Simulation summary

With CHGNet 0.3.0 (machine-learned potential), we obtain for FeLa2LiO6 (space group #148) (+2.4% (0001) biaxial strain, out-of-plane dimension fixed) a total energy per atom referenced to zero strain of 8.939 meV per atom and an average in-plane normal stress (+ tensile, − compressive) of 4.673 GPa.

With PET-MAD-S 1.6+D3(BJ) (machine-learned potential), we obtain for La2SSe2 (space group #187) (biaxially strained by -2.4% in the (10-10) plane) a total energy per atom referenced to zero strain of 7.984 meV per atom and an average in-plane normal stress (+ tensile, − compressive) of -1.644 GPa.

With DFT-PBEsol, we obtain for ReO3-type WO3 (under uniaxial strain of -3% in the [001] direction) a total energy per atom referenced to zero strain of 28.30 meV per atom and a σ_uniaxial (tensile > 0) of -22.50 GPa.

Calculations on Mg8S7Se (space group #156) (under uniaxial strain of -1% in the [1-100] direction) with DFT-PBE yield a total energy per atom referenced to zero strain of 0.399 meV per atom and a σ_uniaxial (tensile > 0) of -0.534 GPa.